| formula | system | theory | remark | energy of the transition state relative to the neutral passivated site alone and a hole at the valence edge of In0.5Ga0.5As [eV] |
|---|---|---|---|---|
| a Ga dangling bond (backed by two As and one O) near the interface of Al2O3 on cation-terminated In0.5Ga0.5As(001) | 0.5 Å into the In0.5Ga0.5As from interface 1, the upper cation-terminated (001) face of In0.5Ga0.5As against Al2O3, total charge +1, reaction: Ga-H → bare Ga + H in a nearby bond | r²SCAN | one path at one site in one model; the bonds that change differ from those named; a higher saddle may be missing; not checked against measurements | 1.68 |